MnFeRh4Al2 (space group P4/mmm), Co substituting for Mn, 1 in 4; LDA; density of states within about 0.4 eV of the Fermi level 0.698 states/eV per atom; spin polarisation near the Fermi level -43.78 %; net spin moment of the cell 33.85 μB; largest spin moment on one atom 3.668 μB
Al₂Ir₂Mn₂VTa (space group P4̄m2), neutral Mn on the Ta site (Mn(Ta)), supercell of 32 atoms; LDA; density of states within about 0.4 eV of the Fermi level 0.428 states/eV per atom; spin polarisation near the Fermi level 22.95 %; net spin moment of the cell 2.167 μB; largest spin moment on one atom 2.807 μB